optB86b-vdW on r²SCAN geometries predicts that a chromium dopant on a silicon site (Cr<sub>Si</sub>) in hexagonal Ti<sub>3</sub>SiC<sub>2</sub> (titanium silicon carbide) (P6<sub>3</sub>/mmc) has a μ(Cr) of 2.03 μB.